DFT results

With DFT-r2SCAN, we obtain for the (100) surface of rutile GeO2 (P42/mnm) (11.1 Å film) an electron affinity (EA) of 5.88 eV.